{"formula": "wurtzite AlN alloyed with Mg at 8.33% of the metal sites and O at 8.33% of the non-metal sites", "case": "fully relaxed, single Al44Mg4N44O4 SQS", "xc": "HSE06", "longitudinal sound speed along c at open circuit [km/s]": 10.78}
{"formula": "a free-standing (110) film of 6 cation layers cut from tetragonal (P42/nmc) HfO2", "case": "indexed on a 3.6 × 3.6 × 5.2 Å cell, with 3 H2O taken up on each face per 26 Å² cell", "xc": "HSE06 on r2SCAN+rVV10 geometries", "remark": "this method missed its lab check; some molecules are loosely bound and turn easily; sensitive to the arrangement of H; the k-mesh can miss a band edge", "ionisation energy (from the bulk band edge, mean of both faces) [eV]": 6.79}